We ran r2SCAN shifted to the HSE06 gap on RhNpRuO<sub>6</sub> in No. 163 and found that its refractive index at long wavelengths is 3.27, its electronic permittivity is 10.7, its refractive index at 589 nm is 4.21, its birefringence at long wavelengths is 0.186, its birefringence at 589 nm is 0.308 and its onset of direct absorption at 1 per μm is 1.69 eV.